Computed values

Y4Rh2Co2BC [I4/mmm], -1.5% uniaxial strain along [001] by DFT-PBEsol => DOS within ~0.2 eV of EF 0.811 states/eV per atom, near-EF spin polarization -2.04 %, max. atomic spin moment ms 0.058 Bohr magnetons, E_strain 3.733 meV per atom, stress along the uniaxial loading direction (positive for tension) -4.426 GPa
NbSn2 [P6422] by PBEsol+DMFT => largest local d moment surviving at long times in the paramagnet 0.169 Bohr magnetons, largest unscreened (instantaneous) d-shell local moment 1.775 Bohr magnetons, quasiparticle mass renormalisation 1.113
hexagonal Ti4InP3 [P63/mmc] by DFT-PBEsol => atomic volume 16.4 Å³ per atom
tetragonal FePbGe [P42/mcm] by rSCAN => net magnetic moment μ 0.87 Bohr magnetons per atom
Sr2YO3 [P-3m1], P-3m1 order with 17% unlike pairs by SevenNet-l3i5 (machine-learned potential) => elastic modulus C44 46.31 GPa, highest zone-center phonon frequency of the computed cell 382.5 cm^-1, energy relative to the P-3m1 ordering with 33% unlike pairs -18.60 meV per atom, polycrystalline Poisson's ratio ν (Hill average) 0.281, longitudinal wave velocity of the polycrystalline aggregate 5.369 km s⁻¹, isotropic aggregate VS 2.966 km s⁻¹
Ta5Mn [Cmmm], -4.5% biaxial strain in the (001) plane by DFT (r2SCAN) => calculated electronic band gap 0.00 eV
trigonal Mg6SeS2Te3 [P31m], +0.5% biaxial strain in the (0001) plane by DFT (r2SCAN) => me* 0.25 mₑ
rhombohedral IrCu6 [R-3m] by DFT-PBEsol => formation energy from the elements 0.05 eV/atom
orthorhombic Mg2CuGaSe4 [Ama2] by ωB97X (remark: doubtful: it includes the strain energy of another functional's geometry) => energy relative to the ordered I-42m structure 30.28 meV per atom
monoclinic Mo2WNi3AlGe2 [Pm] by SevenNet-0 (machine-learned potential) (remark: doubtful: it relaxed to a cell whose proportions differ from the given one's by over 8%) => lowest zone-center optical phonon frequency (negative if imaginary) 65.48 cm^-1
triclinic BeAg2GeTe3S [P1] by rMGGAC => strong-absorption onset (α = 10 μm⁻¹) 1.982 eV, 589 nm reflectivity 34.80 %, refractive index at 589 nm 3.626, k at 589 nm 0.920, refractive index at 193 nm 1.942, k at 193 nm 1.948
tetragonal CuAl2PSe2 [I-4m2] by DFT-PBEsol => formation energy from the elements -0.59 eV/atom
trigonal NaLiTa2S4 [P-3m1] by DFT-PBEsol => compression modulus 90 GPa
trigonal Al2B6N5P3 [P3m1] by DFT (r2SCAN) => formation energy from the elements -0.62 eV/atom
Ba2CoO2Cl2 [I4/mmm] by r2SCAN+rVV10 => D_calc 5.264 g cm⁻³, average nearest-neighbor distance 2.485 Å, lattice parameter a 4.167 Å, cell length c 15.86 Å, average Ba-site bond length (4 nearest neighbors) 2.724 Å
tetragonal WGe [P4/nmm] by hybrid DFT (HSE06) => DOS within ~0.2 eV of EF 0.126 states/eV per atom
rhombohedral Zn2SbV3O8 [R-3m] by DFT-PBEsol (remark: not the ground state; without LO-TO splitting) => highest phonon wavenumber at q = 0 (without LO–TO splitting) 593 cm^-1
trigonal Nb3SnS5Se3 [P3m1], at 0.5 GPa by hybrid DFT (HSE06) => calculated electronic band gap 0.00 eV
tetragonal La4Al2O [I4/mmm] by DFT (r2SCAN) => elastic modulus C33 66.24 GPa, elastic modulus C44 13.64 GPa, polycrystalline Poisson's ratio ν (Hill average) 0.317, longitudinal wave velocity of the polycrystalline aggregate 4.054 km s⁻¹, isotropic aggregate VS 2.100 km s⁻¹, Debye characteristic temperature from elastic data 228.1 K
Hf2MnPt9 [P4/mmm], spins ferromagnetic by DFT-PBEsol => DOS within ~0.4 eV of EF 0.517 states/eV per atom, near-EF spin polarization 22.86 %, max. atomic spin moment ms 3.947 Bohr magnetons
monoclinic Sr4MgZnSb4 [Cm], -1.5% biaxial strain in the (001) plane by hybrid DFT (HSE06) => calculated electronic band gap 1.23 eV
cubic FeNi2Sb [Fm-3m] by DFT-PBEsol (remark: not the ground state) => D_calc 9.432 g cm⁻³, average nearest-neighbor distance 2.564 Å, lattice parameter a 5.922 Å, average Fe-site bond length (8 nearest neighbors) 2.564 Å
N [C2/m] by HSE06+D3 (remark: doubtful: two programs disagree under rev-vdW-DF2) => atomic volume 21.3 Å³ per atom
orthorhombic WNi3 [Pmmn] by hybrid DFT (HSE06) => DOS within ~0.4 eV of EF 0.402 states/eV per atom, VRH shear modulus G 108.8 GPa, polycrystalline Young's modulus (Hill) 288.1 GPa, polycrystalline Poisson's ratio ν (Hill average) 0.324, longitudinal wave velocity of the polycrystalline aggregate 5.667 km s⁻¹, isotropic aggregate VS 2.892 km s⁻¹